Q: What does OFR2 give for Fe2Co4SiGe3 (Pmm2)?
A: The calculated energy band gap is 0.00 eV.

Q: What does LDA give for the (11-20) hexagonal V4ZnGeC2 surface (P-6m2, #187) (4.4 Å thick layer)?
A: The calculated energy band gap is 0.00 eV.

Q: What does mBEEF give for cubic MgZrPd2 (Fm-3m, #225)?
A: The calculated energy band gap is 0.00 eV.

Task: estimate the r²SCAN result for the (11-20) surface of LaCu2InO4 (P-3m1) (3.6 Å film).
Answer: calculated energy band gap 1.52 eV